{"compound": "Ni5Cu7", "space_group": "P3m1", "system": "Pd substituting for Cu (site 1 of 7), 14.3% Pd", "method": "BEEF-vdW", "density of states within about 0.4 eV of the Fermi energy [states/eV per atom]": 0.981, "spin polarisation of the electronic states near the Fermi level [%]": -45.67, "maximum spin magnetic moment on a single atom [Bohr magnetons]": 0.676}
{"compound": "Ti3Sn", "space_group": "Pm-3m, #221", "system": "Ga(Sn), on 1 of 8 sublattice sites", "method": "optPBE-vdW", "density of states within about 0.4 eV of the Fermi energy [states/eV per atom]": 1.500}
{"compound": "TiIrGe", "space_group": "P-6m2, #187", "system": "Ga(Ge), on 1 of 12 sublattice sites", "method": "HISS", "density of states within about 0.4 eV of the Fermi energy [states/eV per atom]": 0.444}
{"compound": "Hf4Co7Ge3Si3", "space_group": "R3m", "system": "neutral Co vacancy (6-fold site), 34-atom cell", "method": "DFT (PBEsol)", "density of states within about 0.4 eV of the Fermi energy [states/eV per atom]": 0.491}
{"compound": "TaGe2", "space_group": "P6222", "system": "Na substituting for Ta, 16.7% Na", "method": "HSE06 hybrid DFT", "density of states within about 0.4 eV of the Fermi energy [states/eV per atom]": 0.267}
{"compound": "SrAg2GaSn", "space_group": "Imm2, #44", "system": "Ga(i) (q = 0), 25-site supercell", "method": "MVS", "density of states within about 0.4 eV of the Fermi energy [states/eV per atom]": 0.321}
{"compound": "Pd3Ag", "space_group": "Cmmm", "system": "neutral N interstitial, 32-atom cell", "method": "DFT (PBEsol)", "density of states within about 0.4 eV of the Fermi energy [states/eV per atom]": 0.951}
{"compound": "Pd2Sn", "space_group": "Pnma, #62", "method": "BLYP", "density of states within about 0.4 eV of the Fermi energy [states/eV per atom]": 0.358}
{"compound": "Cu2ZnSnSe2Te2", "space_group": "Fmm2, #42", "system": "Mg(Cu), on 1 of 8 sublattice sites", "method": "DFT-LDA", "density of states within about 0.4 eV of the Fermi energy [states/eV per atom]": 0.213}
{"compound": "Ti2Co", "space_group": "Fd-3m, #227", "system": "W(Ti) (6-fold site), on 1 of 16 sublattice sites", "method": "DFT (PBEsol)", "density of states within about 0.4 eV of the Fermi energy [states/eV per atom]": 1.303}
{"compound": "Ga3Al5N7As", "space_group": "Cm, #8", "system": "V(Al) (q = 0) (site 5 of 5), 32-site supercell", "method": "mBEEF", "density of states within about 0.4 eV of the Fermi energy [states/eV per atom]": 0.215}
{"compound": "RuCo2Cu", "space_group": "P4/mmm, #123", "system": "Ag(Cu), on 1 of 8 sublattice sites", "method": "MS-B86bl", "density of states within about 0.4 eV of the Fermi energy [states/eV per atom]": 0.691, "spin polarisation of the electronic states near the Fermi level [%]": -18.30, "total spin magnetic moment of the cell [Bohr magnetons]": 42.8, "maximum spin magnetic moment on a single atom [Bohr magnetons]": 1.985}
{"compound": "Ta3Mo", "space_group": "P4/nmm", "system": "neutral Mo vacancy, 32-atom cell", "method": "HSE06 hybrid DFT", "density of states within about 0.4 eV of the Fermi energy [states/eV per atom]": 0.858}
{"compound": "EuRhSi3", "space_group": "I4mm", "system": "neutral Si vacancy (4-fold site), 25-atom cell", "method": "HSE12", "density of states within about 0.4 eV of the Fermi energy [states/eV per atom]": 0.303, "spin polarisation of the electronic states near the Fermi level [%]": 6.23, "total spin magnetic moment of the cell [Bohr magnetons]": 34.76, "maximum spin magnetic moment on a single atom [Bohr magnetons]": 6.896}
{"compound": "NbCr2Pd9", "space_group": "P4/mmm, #123", "method": "r2SCAN+rVV10", "density of states within about 0.4 eV of the Fermi energy [states/eV per atom]": 0.798, "spin polarisation of the electronic states near the Fermi level [%]": 46.04, "maximum spin magnetic moment on a single atom [Bohr magnetons]": 3.477}
{"compound": "TiCuAl4", "space_group": "I4/mmm, #139", "method": "optB86b-vdW+SOC", "density of states within about 0.4 eV of the Fermi energy [states/eV per atom]": 0.811}